Computed values

crystal, symmetry, functional, reflectivity at 450 nm [%], reflectivity at 550 nm [%], reflectivity at 633 nm [%], reflectivity at 650 nm [%]
Cs3In2I5Br2, I4/mmm, r²SCAN+rVV10, 11, 11, 7, 7
Ag3PtY4, Pmm2, DFT-r2SCAN, 44, 51, 63, 65
ordered Ni2Ga0.5Al0.5, C2/m, DFT-r2SCAN, 43, 53, 58, 59
RuCuSr2O6, I4/m, r²SCAN+U, 29, 30, 28, 28
Ag3Mg2Sc2, R-3m, DFT-r2SCAN, 46, 50, 57, 58
Ta2NiP, Amm2, DFT-r2SCAN, 49, 55, 54, 54
Y2BiO2, I4/mmm, DFT-r2SCAN, 16, 40, 65, 66
Sn4Pd3Ir, Pm, DFT-r2SCAN, 52, 56, 56, 56
Al3Au2NiZrSc2, Amm2, DFT-r2SCAN, 52, 50, 54, 54
AlGaAu2Sr, P4/nmm, DFT-r2SCAN, 65, 65, 62, 62
Cu4Sc2As5, I4/mmm, DFT-r2SCAN, 46, 47, 55, 56
RuMnTiGe, I-4m2, DFT-r2SCAN, 51, 50, 52, 51
PdZr2, I4/mcm, DFT-r2SCAN, 55, 61, 64, 63
GaCr4C2As, P-6m2, DFT-r2SCAN, 47, 51, 55, 54
Zn2Cu5Ti, I4/mmm, DFT-r2SCAN, 59, 54, 52, 51
Y4CPS2, P2/m, DFT-r2SCAN, 26, 29, 26, 26